the study of a defect (r2SCAN, against HSE06's band edges) run on Sr12Al14O33 [I-4], substitutional Co impurity at the Al site finished: energy of formation of the defect with the Fermi energy at the gap centre, in the growth limit that favours it = 0.20 eV
r2SCAN+rVV10 run on beta-brass (CuZn) [Pm-3m] finished: density ρ = 8.72 g cm⁻³, formation energy with respect to competing phases = 1 meV/atom, crystal binding energy relative to isolated atoms = 3.02 eV atom⁻¹, total DOS at the Fermi energy = 0.23 per eV per atom [lab value: density 8.32 g/cm³ (zhanghengite, calculated from X-ray cell)]
B3LYP run on Ba8Sr7Bi8In8ZrO48 [P1] finished: total magnetic moment per atom = 0.00 μ_B/atom
HSE06 hybrid DFT run on Ca2V3O8 [C2/m] finished: calculated smallest valence-to-conduction band separation at the same k-point = 2.68 eV
r2SCAN+rVV10 run on KLi6TaO6 [R-3m], (10-11) surface plane finished: ionization energy = 3.87 eV
optB86b-vdW run on InAl16Sb15O48 [R3] finished: atomic volume = 14.1 Å³ per atom
r2SCAN meta-GGA run on BaPd2S4 [P21/m], neutral S vacancy, S-rich finished: defect formation enthalpy ΔHf = 0.90 eV
band alignment in G0W0 (on r2SCAN's bands) run on pyrochlore Hg2Nb2O7, (1 1 0) surface plane (remark: a learned potential puts a cut that couldn't be used 0.56 J/m² lower; the crystal distorts in a learned potential) finished: G₀W₀ ionisation potential (IP) = 6.11 eV, G0W0 electron affinity = 4.22 eV, G0W0 driving force for photocatalytic hydrogen evolution at pH 7 = -0.19 eV, E(O2/H2O) − E_VBM (G0W0, pH 7) = 0.86 eV, lesser of the water reduction and oxidation margins at pH 7 from G_0W_0 band edges of the most stable face = -0.19 eV
r2SCAN+rVV10 run on UH2I2 [P-3m1] finished: E_f = -0.81 eV atom⁻¹
r2SCAN meta-GGA run on Ba3Hg8Sn3 [Immm], (1 2 3) surface plane (remark: on (123), N next to Ba and Hg, H to Ba and Sn) finished: r2SCAN dissociative adsorption energy of NH3 (adjacent fragments) = 0.09 eV
RPBE run on Pt2Mo-type MoNi2 [Immm], (1 1 0) surface plane finished: RPBE-calculated nitrogen adsorption energy ΔE_N* = -0.49 eV
HSE06 hybrid DFT run on La2ZnSnO6 [P21/c] finished: calculated smallest valence-to-conduction band separation at the same k-point = 4.69 eV